Calculated properties

Ru(C6H6)(chd) adsorbed on Ru(0001) precovered with 7.5 NH per nm², 1.59 nm² cell, chd: 1,3-cyclohexadiene by RPBE//rev-vdW-DF2 (remark: the same calculation in rev-vdW-DF2 missed its lab check on clean surfaces) → adsorption energy (negative if bound) 0.32 eV
atomic S adsorbed on α-cristobalite SiO2(101) with 4.9 single silanols per nm², coverage 0.61 per nm² by ωB97M-V//r2SCAN+rVV10 (remark: the same calculation in r2SCAN+rVV10 missed its lab check; at best metastable, as a reacted form is lower in r2SCAN+rVV10; a bond of the surface opens) → adsorption energy (negative if bound) -0.74 eV
H2S on clean amorphous Al2O3, coverage 0.90 per nm², intact by RPBE-D3//r2SCAN+rVV10 (remark: not checked against measurements; one small patch, and a learned potential made the glass; at best metastable, as a reacted form is lower in r2SCAN+rVV10) → adsorption energy (negative if bound) -0.81 eV
1,2,4-triazole adsorbed on hydroxylated monoclinic HfO2(-111), with 2.3 terminal OH and 2.3 bridging OH per nm², coverage 0.76 per nm², intact by ωB97M-V//r2SCAN+rVV10 (remark: not checked against measurements) → adsorption energy (negative if bound) -1.70 eV
CH4 on Mo(110) precovered with 0.5 ML O in threefold hollow sites, (2×1) cell, coverage 0.89 per nm², intact by rev-vdW-DF2 (remark: not checked against measurements) → adsorption energy (negative if bound) -0.16 eV
InMe3 adsorbed on Si(111), with one H on each top Si atom, coverage 0.87 per nm², intact by CCSD(T)-corrected RPA+rSE//r2SCAN+rVV10 (remark: not checked against measurements) → adsorption energy (negative if bound) -0.39 eV
EtCpH adsorbed on Ni/Si-terminated NiSi(010) (axes b < a < c), EtCpH: 1-ethylcyclopentadiene by r2SCAN+rVV10//rev-vdW-DF2 (remark: the same calculation in rev-vdW-DF2 missed its lab check) → adsorption energy (negative if bound) -2.84 eV, formation energy (against CH4(g) and H2(g)) 5.18 eV